Within r²SCAN+rVV10+SOC, BaSrSbBr (R3m, #160) is found to have a hole mass (harmonic mean over directions) of 0.540 m_e.